First-principles data

ordered In₀.₈Al₀.₂P₀.₈As₀.₂ in R3m, #160; PET-OMAD-S (machine-learned potential); compression modulus: 64 GPa
Al₆Ag in R-3, #148; PBEsol; compression modulus: 88 GPa
Ni₂FeC in Cc, #9; PET-OMat-S (machine-learned potential); compression modulus: 199 GPa
ordered Cd₀.₂Zn₀.₈Te₀.₅S₀.₁Se₀.₄ in Pm, #6; PET-OMat-S (machine-learned potential); compression modulus: 46 GPa
RuNiSnSi in Pmn21; SevenNet-l3i5 (machine-learned potential); compression modulus: 148 GPa
TaNb4N5 in P-6m2; PET-OMAD-S (machine-learned potential); compression modulus: 300 GPa
NbMo5 in Cmmm; PET-MAD-S 1.6 (machine-learned potential); compression modulus: 167 GPa
ordered Al₀.₆Ga₀.₄P₀.₆As₀.₄ in Cm, #8; PET-OMat-S (machine-learned potential); compression modulus: 73 GPa
BaLiAgGeSe4 in I-4; MACE-MPA-0 (machine-learned potential); compression modulus: 33 GPa
Zn2InGaAl2O8 in C2/m; MACE-MPA-0+D3(BJ) (machine-learned potential); compression modulus: 175 GPa
Zn6SeS2Te3 in P31m; Stillinger-Weber (force field); compression modulus: 89 GPa
ordered PbS₀.₈Te₀.₁Se₀.₁ in P-1, #2; PET-OMat-S (machine-learned potential); compression modulus: 47 GPa
Fe₃Co₃LiSi₄ in R3m, #160; PET-OMat-S (machine-learned potential); compression modulus: 177 GPa
Sn₂Cu₅Ag in Amm2, #38; PBEsol; compression modulus: 122 GPa
SnGeSeTe in R3m; SevenNet-l3i5 (machine-learned potential); compression modulus: 34 GPa
ordered In₂Sc₀.₅Al₀.₅AsN₂ in P3m1, #156; PET-MAD-S 1.6 (machine-learned potential); compression modulus: 99 GPa
NiFe₅ in R-3m, #166; MEAM (force field); compression modulus: 138 GPa
Au₂NiPd in P4/mmm, #123; EAM (force field); compression modulus: 162 GPa
Si6Ge5Sn in P3m1; PET-OMat-S (machine-learned potential); compression modulus: 68 GPa
SnCeO₄ in I4₁/amd, #141; SevenNet-l3i5 (machine-learned potential); compression modulus: 131 GPa
ordered CdSe₀.₅S₀.₅ in P4/mmm, #123; r2SCAN+D4; compression modulus: 79 GPa
W₂InLiO₆ in Fm-3m, #225; PBEsol; compression modulus: 224 GPa
ordered GaP₀.₄As₀.₆ in Imm2, #44; MACE-MPA-0 (machine-learned potential); compression modulus: 73 GPa
Zn2InAlGa2O8 in Cm; MACE-MPA-0+D3(BJ) (machine-learned potential); compression modulus: 172 GPa
SnGe₂N₄ in P2₁/m, #11; PET-OMAD-S (machine-learned potential); compression modulus: 157 GPa
BaSrZr2O6 in Pmn21; SevenNet-l3i5 (machine-learned potential); compression modulus: 143 GPa
ordered Cd₀.₅Hg₀.₂₅Zn₀.₂₅S in P3m1, #156; LDA; compression modulus: 71 GPa
InSc₃O₆ in Pc, #7; MACE-MPA-0 (machine-learned potential); compression modulus: 165 GPa
Ni₇Pd₂Fe₂Mn in Pm, #6; SevenNet-l3i5 (machine-learned potential); compression modulus: 172 GPa
SrAlGa3 in I-4m2; PET-OMat-S (machine-learned potential); compression modulus: 50 GPa
Al₆Co in I4/mmm, #139; EAM (force field); compression modulus: 81 GPa
MoSiC₂ in P6₃mc, #186; PET-OMAD-S (machine-learned potential); compression modulus: 211 GPa